The etch step (*Ge)SiH2(OH) + HF(g) + H2O(g) → *GeH + H2O(g) + SiH2F(OH)(g) (HF breaking the last Si-Ge back bond, with H2O as the proton's relay) on H-covered Ge(111) with one adatom bound to each topmost Ge (1.25 nm² supercell) was studied in rev-vdW-DF2//r²SCAN+rVV10 (remark: not checked against measurements), where its combined adsorption energy E_ads of both molecules in the pre-reaction complex (negative if favourable) equals -0.92 eV, its ΔE (separated reactants → separated products) equals -0.99 eV, its reaction energy before product desorption (relative to isolated reactants) equals -1.39 eV and its energy required to desorb both gaseous products equals 0.40 eV.
Within HSE06-D3(BJ)//r²SCAN+rVV10 with a CCSD(T) cluster correction, the etch step (*O)SiF3 + HF(g) + NH3(g) → *OH + NH3(g) + SiF4(g) (HF breaking the last Si-O back bond, with NH3 as the proton's relay; once the site has reacted with 2 HF) on amorphous SiO2 with 1.4 free OH per nm² (at the Si that starts bonded to F at 1.56, F at 1.57, F at 1.58 and O at 1.59 Å, whose 1.59 Å bond breaks, 1.45 nm² cell) (remark: not checked against measurements; one patch of a glass that a learned potential made; one site of one small amorphous model; the surface is metastable, as it has a lower form) is found to have a combined adsorption energy E_ads of both molecules in the pre-reaction complex (negative if favourable) of -1.29 eV and a ΔE (separated reactants → separated products) of 0.09 eV.
The etch step (*Si)2(*SiH)Si(NH2) + HF(g) + HF(g) → (*Si)2SiF(NH2) + *SiH2 + HF(g) (HF breaking the Si-Si dimer bond, with a second HF as the proton's relay) on NH₂/H-terminated Si(100)-(2×1) (one of each per dimer, all NH₂ on one side of the row) (1.18 nm² supercell) was studied in HSE06-D3(BJ)//r²SCAN+rVV10 with a ωB97M-V cluster correction (remark: not checked against measurements), where its combined adsorption energy E_ads of both molecules in the pre-reaction complex (negative if favourable) equals -1.52 eV, its ΔE (separated reactants → separated products) equals -1.57 eV, its reaction energy before product desorption (relative to isolated reactants) equals -2.00 eV and its desorption energy E_des of the volatile product equals 0.43 eV.
The etch step (*N)SiF3 + HF(g) + NH3(g) → *NH + NH3(g) + SiF4(g) (HF breaking the last Si-N back bond, with NH3 as the proton's relay; once the site has reacted with 2 HF) on Si₃N₄ (amorphous, surface NH₂: 4.3 nm⁻², surface NH: 4.3 nm⁻²) (scission of the 1.68 Å bond at the Si with starting bonds Si-F 1.57, 1.58, 1.59 Å and Si-N 1.68 Å, in-plane cell area 1.16 nm²) was studied in r²SCAN+rVV10 (remark: not checked against measurements; one patch of a glass that a learned potential made; one site of one small amorphous model; the reference surface relaxed to a lower form; the surface is metastable, as it has a lower form), where its combined adsorption energy E_ads of both molecules in the pre-reaction complex (negative if favourable) equals -1.56 eV.
The etch step (*Ge)2(*GeH)Si(OH) + HF(g) + HF(g) → (*Ge)2SiF(OH) + *GeH2 + HF(g) (HF breaking the Si-Ge dimer bond, with a second HF as the proton's relay) on Si₀.₅Ge₀.₅(100) surface with OH on the Si atom and H on the Ge atom of every dimer, on alternating sides of the dimer row (at the Si atom initially bonded to one O (1.66 Å) and three Ge (2.39, 2.39, 2.46 Å), 2.46 Å bond cleaved, 1.22 nm² surface cell) was studied in rev-vdW-DF2//r²SCAN+rVV10 (remark: not checked against measurements; one random arrangement of the alloy), where its combined adsorption energy E_ads of both molecules in the pre-reaction complex (negative if favourable) equals -1.34 eV, its ΔE (separated reactants → separated products) equals -1.23 eV, its overall reaction energy at the best site identified (reactants and products both separated) equals -1.31 eV, its reaction energy before product desorption (relative to isolated reactants) equals -1.67 eV and its desorption energy E_des of the volatile product equals 0.44 eV.